First-principles data

rhombohedral BiAlO3, Sb substitutional on Al; r2SCAN, against HSE06's band edges; ionisation energy of the defect's deepest level with respect to the closer band edge 0.47 eV
Ga7AlO12 (P-1), Ag at an interstitial site; r2SCAN, against HSE06's band edges; ionisation energy of the defect's deepest level with respect to the closer band edge 1.07 eV
rhombohedral C60 polymer (C) (R-3m), B on C's site; r2SCAN+rVV10, against HSE06's band edges; ionisation energy of the defect's deepest level with respect to the closer band edge 0.34 eV; acceptor energy level E_A measured from the top of the valence band 0.98 eV; classical capture barrier 2.35 eV; acceptor PL peak energy 0.89 eV
WZ indium arsenide, Mg substitutional on In; a hydrogen-like model (on r2SCAN's band mass) (remark: a hydrogen-like estimate); ionisation energy of the defect's deepest level with respect to the closer band edge 0.04 eV; magnesium acceptor ionization energy 0.04 eV
TeSeO4 (Ima2), As substitutional on Se; r2SCAN, against HSE06's band edges; ionisation energy of the defect's deepest level with respect to the closer band edge 0.99 eV; dopant acceptor ionization energy E_A − E_V 0.99 eV
BiRhTe (P2_13), H at an interstitial site; a hydrogen-like model (on r2SCAN+rVV10's band mass) (remark: a hydrogen-like estimate); ionisation energy of the defect's deepest level with respect to the closer band edge 0.01 eV; position of the defect's donor level below E_CBM 0.01 eV
Bi4As2S3 (P-3m1), interstitial Co; r2SCAN+rVV10, against HSE06's band edges; ionisation energy of the defect's deepest level with respect to the closer band edge 0.40 eV
La3Cu3Bi4 (I-43d), Al at an interstitial site; r2SCAN+rVV10, against HSE06's band edges; ionisation energy of the defect's deepest level with respect to the closer band edge 0.25 eV
tetragonal LaVO4 (I41/amd), Si on V's site; r2SCAN, against HSE06's band edges; ionisation energy of the defect's deepest level with respect to the closer band edge 1.57 eV; acceptor energy level E_A measured from the top of the valence band 1.57 eV; classical capture barrier 0.67 eV; acceptor PL peak energy 1.80 eV
Mg2Cd3TeS4 (I-4m2), Na substitutional on Cd; r2SCAN+rVV10, against HSE06's band edges; ionisation energy of the defect's deepest level with respect to the closer band edge 0.70 eV; dopant acceptor ionization energy E_A − E_V 0.70 eV
CdZn2Se3 (Cc), As substitutional on Se; r2SCAN+rVV10, against HSE06's band edges; ionisation energy of the defect's deepest level with respect to the closer band edge 0.74 eV; acceptor energy level E_A measured from the top of the valence band 0.74 eV; classical capture barrier 0.87 eV; acceptor PL peak energy 1.03 eV
Sm2MgPdO6 (P2_1/c), Ca substitutional on Sm; r2SCAN, against HSE06's band edges (remark: 4f levels left out); ionisation energy of the defect's deepest level with respect to the closer band edge 0.45 eV; acceptor energy level E_A measured from the top of the valence band 0.45 eV
Ga4GeSb2Te (I-42m), Zn substitutional on Ga; r2SCAN, against HSE06's band edges; ionisation energy of the defect's deepest level with respect to the closer band edge 0.05 eV; dopant acceptor ionization energy E_A − E_V 0.05 eV
ScSeI (Pmmn), interstitial H; r2SCAN+rVV10, against HSE06's band edges; ionisation energy of the defect's deepest level with respect to the closer band edge 0.94 eV; position of the defect's donor level below E_CBM 0.94 eV; acceptor energy level E_A measured from the top of the valence band 1.32 eV; H⁺ interstitial formation energy at the valence band edge 0.70 eV
alpha-strontium germanate, Al at an interstitial site; r2SCAN, against HSE06's band edges; ionisation energy of the defect's deepest level with respect to the closer band edge 1.73 eV
CuGaSeS (I2_12_12_1), Sb substitutional on Se; r2SCAN, against HSE06's band edges; ionisation energy of the defect's deepest level with respect to the closer band edge 0.44 eV